First-principles data

ordered Hf0.5Zr0.5S2 in C2/m, two-dimensional (2D) nanosheet, layer count 1; PBE+D3(BJ); cleaving energy: 0.40 J/m2
TiMoN2, thin film exposing the (10-10) face, ~7 Å thick, outermost N replaced by P; GGA-PBE; workfunction: 4.97 eV
HfZr in P-6m2; DFT-LDA; computed bandgap: 0.00 eV
Cs2PtC2 in P-3m1, neutral carbon-site vacancy (V_C), 30-atom supercell; GGA-PBE; total spin magnetic moment of the cell: 2 μ_B; largest local spin magnetic moment μ_spin: 1.207 μ_B
Fe2SbAsS2 in P-1, (010) surface, 5.4 Å film; WC (remark: doubtful); computed bandgap: 0.00 eV
Ga3AsSb2 in Imm2, (010) surface, 6.3 Å film; r²SCAN; conduction band minimum below the vacuum level: 4.68 eV
ordered Zr0.25Ti0.75Si2 in Cm, neutral antisite silicon on the titanium sublattice (Si_Ti) (site 1 of 2), 24-atom supercell; GGA-PBEsol; near-Fermi-level density of states (DOS, window half-width ≈ 0.4 eV): 0.307 states/eV per atom
Cd, (111) film, about 13 Å thick; GGA-PBE; near-Fermi-level density of states (DOS, window half-width ≈ 0.2 eV): 0.356 states/eV per atom